DFT results

TaRe₄N₃ (P6̄m2, #187), V_N[0] by r2SCAN -> vacancy-induced change in total magnetic moment 0.00 Bohr magnetons
Zn₂Ga₂S₅ (P1, #1) by HSE06 -> computed band gap 2.80 eV
Ta₂NiAs (P2₁/m, #11) by r2SCAN -> E_f -0.46 eV atom⁻¹
CaLa₂ZrO₆ (P2₁/c, #14), (112) facet by r2SCAN -> r2SCAN E_ads(H₂, molecular) -0.16 eV
TlSr2TaO6 (P21/c), (011) surface by r2SCAN -> surface energy σ 1.23 J/m^2
NaRh₃GeO₈ (R3̄m, #166) by r2SCAN -> volume per atom 13.0 Å3/atom
Ru₃Rh (R3̄m, #166) by r2SCAN -> total magnetic moment per atom 0.00 μ_B/atom
Hf5N6 (P-3m1), (0001) surface by PET-MAD, on structures that it relaxed and DFT didn't (remark: on (0001), O next to Hf, H to Hf and N) -> MLIP activation barrier Ea for dissociation of adsorbed H₂O at MLIP-optimized geometries 0.27 eV, ETS for H₂O dissociation (relaxed and evaluated with an ML potential) -0.21 eV
Ag₈Mn₇HfF₄₈ (P1̄, #2) by r²SCAN+U -> largest local moment 2.46 Bohr magnetons, μ_0M_s 0.18 T, energetic preference for ferromagnetism over the lowest-lying alternative ordering -16 meV per magnetic atom
tungsten trioxide (WO₃) (R3c, #161) by r2SCAN -> total (electronic + ionic) dielectric constant ε0 for screening of a point charge 35.2
CsAgZrS₃ (Cmcm, #63), elements: metals by r²SCAN+rVV10 -> minimum swap energy ΔE_swap over pairs of unlike atoms 0.90 eV
ZrWMo (Imma), (011) surface by r2SCAN -> electron work function 3.03 eV